Calculated properties

Pt-Hg-Ga-Pb compound PtHg2GaPb2 (R-3m), zinc on the gallium site, substitution level 1/4; MACE-MPA-0 (machine-learned potential); substitution energy 0.02 eV
ordered Ga0.5Al0.5B2N3 (Cm), tin on the aluminum site, substitution level 1/6; MACE-MPA-0 (machine-learned potential); substitution energy 6.42 eV
titanium vanadium germanide (Ti3V2Ge3) (P63/mcm), tungsten on the vanadium site, substitution level 1/8; PBE; substitution energy 0.82 eV
SnSiTe (P4/nmm), phosphorus on the tellurium site, substitution level 1/8; PET-OMat-S (machine-learned potential) (remark: doubtful: it includes the strain energy of another functional's geometry); substitution energy 0.77 eV
tantalum niobium nitride (TaNb5N6) (Cm), bismuth on the niobium site (site 1 of 5), substitution level 1/15; r2SCAN; substitution energy 6.79 eV
w-BN (P63mc), carbon on the nitrogen site, substitution level 1/24; MACE-MPA-0 (machine-learned potential); substitution energy 2.92 eV
ordered Ge1.5Si1.5N4 (Cc), carbon on the nitrogen site (site 5 of 8), substitution level 1/16; PBEsol; substitution energy 3.34 eV
sodium gold telluride (NaAuTe) (P63/mmc), antimony on the tellurium site, substitution level 1/8; MACE-MPA-0 (machine-learned potential); substitution energy 0.60 eV
GaAl5As4Sb2 (P1), silicon on the aluminum site (site 3 of 5), substitution level 1/10; LDA (remark: doubtful: it includes the strain energy of another functional's geometry); substitution energy 1.65 eV
ordered Hf0.25Zr0.75O2 (P-4m2), niobium on the zirconium site (site 2 of 2), substitution level 1/12; PET-OMat-S (machine-learned potential); substitution energy 2.81 eV
nickel oxide (NiO) (R-3m), gold on the nickel site, substitution level 1/14; PBEsol; substitution energy 3.15 eV
ordered In0.4Ga0.6As (Cm), cadmium on the indium site (site 2 of 2), substitution level 1/6; revPBE (remark: doubtful: it includes the strain energy of another functional's geometry); substitution energy 0.71 eV
Ga3AsSb2 (P3m1), tin on the gallium site (next to 1 As and 3 Sb), substitution level 1/12; PET-OMAD-S (machine-learned potential); substitution energy 0.56 eV
Sr2HfRuO6 (I4/m), Na substituting for Sr, 1 in 6; SevenNet-0 (machine-learned potential); substitution energy 2.79 eV
NbAsO5 (P4/nmm), Mo substituting for As, 1 in 4; LDA (remark: doubtful: it includes the strain energy of another functional's geometry); substitution energy -2.14 eV
LiNbO2 (P63/mmc), F substituting for O, 1 in 16; WC (remark: doubtful: it includes the strain energy of another functional's geometry); substitution energy 2.05 eV
C16 Zr2Ni (I4/mcm), iron on the nickel site, substitution level 1/8; PBEsol (remark: doubtful: it includes the strain energy of another functional's geometry); substitution energy 0.62 eV
TiMoCN (P3m1), indium on the molybdenum site, substitution level 1/9; PBEsol; substitution energy 2.66 eV
schafarzikite-type ZnSb2O4, cadmium on the zinc site, substitution level 1/4; revPBE+D3(BJ); substitution energy 0.98 eV
cadmium tin oxide (CdSn2O3) (C2/m), chlorine on the oxygen site (next to 1 Cd and 3 Sn), substitution level 1/18; PBE+D3 (remark: doubtful: it includes the strain energy of another functional's geometry); substitution energy 1.97 eV
Al3Sb2As (P3m1), mercury on the aluminum site (next to 1 As and 3 Sb), substitution level 1/12; PBE+D3 (remark: doubtful: it includes the strain energy of another functional's geometry); substitution energy 1.22 eV
tantalum titanium carbide (Ta3TiC4) (P4/mmm), zirconium on the titanium site, substitution level 1/4; PET-OMat-S (machine-learned potential); substitution energy 0.19 eV
ordered W0.5Mo0.5Se2 (P-6m2), antimony on the tungsten site, +2.4% biaxial strain in the (0001) plane, 1/4 doping; PBE (remark: doubtful: it includes the strain energy of another functional's geometry); substitution energy 4.66 eV
Ta-Ru-Co compound TaRuCo2 (P4/mmm), nickel on the ruthenium site, substitution level 1/8; PBEsol; substitution energy -0.27 eV